DFT results

a-Al0.83Ta0.17O1.67; r²SCAN (remark: a learned potential made the glass); dielectric constant κ (static) 10.793
a-As5Ge8S16Se71; r²SCAN (remark: a learned potential made the glass); dielectric constant κ (static) 7.719
amorphous Ta55Al34Ba11 oxide; r²SCAN (remark: a learned potential made the glass); dielectric constant κ (static) 12.318
amorphous Si82Al10P8 oxide; r²SCAN (remark: a learned potential made the glass); dielectric constant κ (static) 4.056
a-In0.47Si0.3Sn0.23O1.765; r²SCAN (remark: a learned potential made the glass); dielectric constant κ (static) 11.077
amorphous SiAlOx (Si:Al = 53:47); r²SCAN (remark: a learned potential made the glass); dielectric constant κ (static) 5.474
a-Si0.76La0.18Al0.06OxNy (N/(N+O) = 0.59); r²SCAN (remark: a learned potential made the glass); dielectric constant κ (static) 10.898
amorphous Ta39Zr33Hf28 oxide; r²SCAN (remark: a learned potential made the glass); dielectric constant κ (static) 20.117
amorphous In73Ga10Zn9Sn8 oxide; r²SCAN (remark: a learned potential made the glass); dielectric constant κ (static) 16.691
a-Ge22Se23Te55; r²SCAN (remark: a learned potential made the glass); dielectric constant κ (static) 18.953
a-Ta0.64Al0.36O2.14; r²SCAN (remark: a learned potential made the glass); dielectric constant κ (static) 14.988
amorphous Sn62Zn30In8 oxide; r²SCAN (remark: a learned potential made the glass); dielectric constant κ (static) 14.769
a-Al0.79Ti0.21O1.605; r²SCAN (remark: a learned potential made the glass); dielectric constant κ (static) 11.532
a-Zr0.76Ta0.24O2.12; r²SCAN (remark: a learned potential made the glass); dielectric constant κ (static) 22.784
a-La0.68Hf0.24Si0.08O1.66; r²SCAN (remark: a learned potential made the glass); dielectric constant κ (static) 21.081
a-Si0.52Y0.29K0.13Ca0.06O1.6; r²SCAN (remark: a learned potential made the glass); dielectric constant κ (static) 8.555
a-Zr0.36Hf0.34La0.3O1.85; r²SCAN (remark: a learned potential made the glass); dielectric constant κ (static) 23.558
a-Si0.6Sr0.23B0.09Y0.08OxNy (N/(N+O) = 0.35); r²SCAN (remark: a learned potential made the glass); dielectric constant κ (static) 9.341
a-Zr0.62Nb0.38O2.19; r²SCAN (remark: a learned potential made the glass); dielectric constant κ (static) 21.974
amorphous Si72H28 at 2.238 g/cm³; r²SCAN (remark: a learned potential made the glass); dielectric constant κ (static) 14.243
amorphous Al29Hf27Sr27Si17 oxynitride with 19% N; r²SCAN (remark: a learned potential made the glass); dielectric constant κ (static) 12.261
a-Si0.53B0.36Zr0.11O1.82; r²SCAN (remark: a learned potential made the glass); dielectric constant κ (static) 4.781
amorphous Si54Al28Zr18 oxide; r²SCAN (remark: a learned potential made the glass); dielectric constant κ (static) 6.708
a-Al0.64Si0.29La0.07OxNy (N/(N+O) = 0.22); r²SCAN (remark: a learned potential made the glass); dielectric constant κ (static) 9.353
amorphous Hf93Zr7 oxide; r²SCAN (remark: a learned potential made the glass); dielectric constant κ (static) 19.872
a-As20S32Sb22Se26; r²SCAN (remark: a learned potential made the glass); dielectric constant κ (static) 19.614
amorphous Al66Si20Zr14 oxide; r²SCAN (remark: a learned potential made the glass); dielectric constant κ (static) 9.274
amorphous Zr82La18 oxynitride with 42% N; r²SCAN (remark: a learned potential made the glass); dielectric constant κ (static) 28.206
a-Se93Sn7; r²SCAN (remark: a learned potential made the glass); dielectric constant κ (static) 9.185
a-Si0.4Ge0.28W0.24Ti0.08O2.24; r²SCAN (remark: a learned potential made the glass); dielectric constant κ (static) 5.850
amorphous Sb42Se35Te23; r²SCAN (remark: a learned potential made the glass); dielectric constant κ (static) 37.890
amorphous Si66Mg34 oxynitride with 52% N; r²SCAN (remark: a learned potential made the glass); dielectric constant κ (static) 9.043